Simulation summary

HfCoRu₂C (#123); r²SCAN; spin wave stiffness: 709 meV Å²; exchange stiffness: 5.2 pJ/m
NbCo₄Ga (#216); r²SCAN; spin wave stiffness: 285 meV Å²; exchange stiffness: 9.2 pJ/m
V₃Mn₂Ni (#123); r²SCAN (remark: may be wrong, to judge by measurements); spin wave stiffness: 4480 meV Å²; exchange stiffness: 43 pJ/m
ScTiP (P4/nmm); r²SCAN; spin wave stiffness: 353 meV Å²; exchange stiffness: 1.3 pJ/m